[PBE+D3(BJ)] monoclinic Hf4SSe6Te (Pm, monoclinic), -1.2% (001) biaxial strain: energy relative to the unstrained cell = 3.019 meV/atom, mean in-plane stress, positive in tension = -1.619 GPa